YPtCu (Cmcm)
functional: r2SCAN
net magnetization: 0.00 μB/atom

Cr3Ir7 (C2/m)
functional: r2SCAN
net magnetization: 0.00 μB/atom

Li4InF7 (P-1)
functional: r2SCAN
net magnetization: 0.00 μB/atom

ZnGa2GeAs4 (I-42m)
functional: r2SCAN
net magnetization: 0.00 μB/atom

BaSrFe4O7 (Cc)
functional: r2SCAN+U
net magnetization: 0.00 μB/atom

InGaSeS2 (Cmc21)
functional: r2SCAN+rVV10
net magnetization: 0.00 μB/atom

SrLaMgTaO6 (Pc)
functional: r2SCAN
net magnetization: 0.00 μB/atom

MgAl2GeN4 (Pmn21)
functional: HSE06
net magnetization: 0.00 μB/atom

InV4Te8 (C2/m)
functional: r2SCAN+rVV10
remark: the magnetic order is undecided
net magnetization: 0.55 μB/atom

V2O3(SO4)2 (C2/c)
functional: r2SCAN+rVV10
net magnetization: 0.00 μB/atom

BiGeTe3 (P-31m)
functional: r2SCAN+rVV10
net magnetization: 0.00 μB/atom

LaIr2 (Fd-3m)
functional: r2SCAN
net magnetization: 0.00 μB/atom

ordered Hg0.8Cd0.2Te (P3m1)
functional: r2SCAN+rVV10
net magnetization: 0.00 μB/atom

LiFe6Ge5 (R-3m)
functional: r2SCAN
net magnetization: 0.02 μB/atom

CaPbF6 (Fm-3m)
functional: r2SCAN
net magnetization: 0.00 μB/atom

CuAlGeTe4 (I-4)
functional: r2SCAN+rVV10
net magnetization: 0.00 μB/atom

Sc2TeSe2 (Fddd)
functional: r2SCAN+rVV10
net magnetization: 0.00 μB/atom

Y2MoO6 (P42/mnm)
functional: r2SCAN
net magnetization: 0.00 μB/atom

MgZrN2 (I41/amd)
functional: r2SCANh
net magnetization: 0.00 μB/atom

Ag2BeSnSe4 (I-42m)
functional: r2SCAN+rVV10
net magnetization: 0.00 μB/atom

A15 Cr
functional: r2SCAN
net magnetization: 0.00 μB/atom

Zr2CoSi2 (C2/m)
functional: r2SCAN
net magnetization: 0.00 μB/atom

Hf3GaC (Cmcm)
functional: r2SCAN
net magnetization: 0.00 μB/atom

CaGe2O5 (Pbam)
functional: r2SCAN
net magnetization: 0.00 μB/atom

Sr6HfO8 (Fm-3m)
functional: r2SCAN+rVV10
net magnetization: 0.00 μB/atom

Mg3(BO3)(OH)2F (Pm)
functional: r2SCAN+rVV10
net magnetization: 0.00 μB/atom

TcNi7 (Fm-3m)
functional: OFR2
net magnetization: 0.47 μB/atom

Ag2MoO4 (Fd-3m)
functional: r2SCAN
net magnetization: 0.00 μB/atom

Li2RhGa (Fm-3m)
functional: r2SCAN
net magnetization: 0.00 μB/atom

columbite CaNb2O6
functional: HSE06
net magnetization: 0.00 μB/atom

Nd2GaTe (Cmcm)
functional: r2SCAN
remark: 4f moments left out; the magnetic order is undecided
net magnetization: 0.10 μB/atom

NdTb3Zn2 (P4/mmm)
functional: r2SCAN
remark: 4f moments left out
net magnetization: 0.00 μB/atom